Calculations on Ga2NP (space group No. 115) with PBEsol yield a volume per atom of 15.4 A^3/atom.

With MACE-MPA-0 (machine-learned potential), we obtain for Pt2Ti2GeSi (space group No. 160) a volume per atom of 17.5 A^3/atom.

With r²SCAN+D3(BJ), we obtain for germanium(IV) nitride (Ge3N4) (space group No. 159) a volume per atom of 12.3 A^3/atom.

Calculations on Al6NbTa (space group No. 12) (ε_[001] = +0.8%, uniaxial) with PBEsol yield a volume per atom of 15.7 A^3/atom.